Computed values

Al8BC5 (R-3m), neutral C-on-Al antisite (site 3 of 4), 42-atom cell by DFT (PBEsol) -> avg. 1NN radial relaxation around the defect (+ outward, − inward) -0.247 angstrom, largest host-atom relaxation distance 0.417 angstrom
YScAlN3 (P1), neutral Sc-on-Y antisite (site 2 of 2), 24-atom cell by r2SCAN meta-GGA -> avg. 1NN radial relaxation around the defect (+ outward, − inward) -0.063 angstrom, largest host-atom relaxation distance 0.079 angstrom